| Crystal | Symmetry | System | Functional | Volume [Å³/atom] |
|---|---|---|---|---|
| B2NP | R3m | -2% biaxial strain in the (0001) plane | PBE | 9 |
| ordered Ge0.4Si0.6 | No. 12 | biaxially strained by +1.2% in the (001) plane | GFN1-xTB (tight binding) | 23 |
| AuAlOSe | Pmm2 | - | PBE+D3(BJ) | 17 |
| Si3GeSn2 | No. 44 | +2% strain applied along the [010] axis | PBE | 26 |